Within r²SCAN, HgAl2GeSb4 (I-42m) (temperature: 300) is found to have a lattice thermal conductivity κ_L in the c direction at 300 K from the phonon BTE with the r2SCAN functional of 4.17 W/m·K.
Within r²SCAN, K2NiF6 (P63mc) (temperature: 300) is found to have a lattice thermal conductivity κ_L in the c direction at 300 K from the phonon BTE with the r2SCAN functional of 0.80 W/m·K.
Within r²SCAN, AlGaS3 (Cc) (temperature: 300) is found to have a lattice thermal conductivity κ_L in the c direction at 300 K from the phonon BTE with the r2SCAN functional of 12.55 W/m·K.
Ga3AsSe3 (R3m) (temperature: 300) was studied in r²SCAN+rVV10, where its lattice thermal conductivity κ_L in the c direction at 300 K from the phonon BTE with the r2SCAN functional equals 10.66 W/m·K.
AlBe2LiS4 (I-4) (temperature: 300, grain: 20) was studied in r²SCAN, where its lattice thermal conductivity κ_L in the c direction at 300 K from the phonon BTE with the r2SCAN functional equals 35.27 W/m·K.
SmLuO4 (Cm) (temperature: 300) was studied in r²SCAN, where its lattice thermal conductivity κ_L in the c direction at 300 K from the phonon BTE with the r2SCAN functional equals 11.84 W/m·K and its increase in κ_L from natural abundance to isotopically pure at 300 K in r2SCAN equals 1.2 %.
Si13As9 (P2/m) (temperature: 300) was studied in r²SCAN, where its lattice thermal conductivity κ_L in the c direction at 300 K from the phonon BTE with the r2SCAN functional equals 7.90 W/m·K.
CeBaAs2 (R-3m) (temperature: 300) was studied in r²SCAN+rVV10, where its lattice thermal conductivity κ_L in the c direction at 300 K from the phonon BTE with the r2SCAN functional equals 7.94 W/m·K.
Sn4AlInNa2 (Cc) (temperature: 300) was studied in r²SCAN+rVV10, where its lattice thermal conductivity κ_L in the c direction at 300 K from the phonon BTE with the r2SCAN functional equals 0.56 W/m·K.
chalcopyrite MgSiN2 (I-42d) (temperature: 300, grain: 20) was studied in r²SCAN, where its lattice thermal conductivity κ_L in the c direction at 300 K from the phonon BTE with the r2SCAN functional equals 58.51 W/m·K. As measured, MgSiN2 (Pna21) has a thermal conductivity of 21.9 W/(m K) (ceramic).
Within r²SCAN+rVV10, Bi4CoRh3Te4 (R3) (temperature: 300) is found to have a lattice thermal conductivity κ_L in the c direction at 300 K from the phonon BTE with the r2SCAN functional of 10.25 W/m·K.
Within r²SCAN+rVV10, WSeS (P-6m2) (temperature: 300) is found to have a lattice thermal conductivity κ_L in the c direction at 300 K from the phonon BTE with the r2SCAN functional of 1.57 W/m·K.